Computed values

When the reaction Si-CH3 + CH3OH → Si-OCH3 + CH4 of one molecule with one Si-CH3 bond in hydrogenated amorphous silicon carbide (a-SiC:H, 42 at.% H, Si40C44H60 cell) (at a representative 1.89 Å Si–C bond, with the attacked Si coordinated by 4 C, and the leaving C by 3 H and 1 Si at 111°, 111° and 112° to that bond) is calculated with PBE0-D3(BJ) on r²SCAN+rVV10 geometries (remark: the same calculation in r2SCAN+rVV10 missed its lab check on reaction energies; the glass is a bond-switching model), the net reaction energy (zero at infinitely separated molecule and glass, byproduct evolved as free gas, exothermic negative) is -1.07 eV.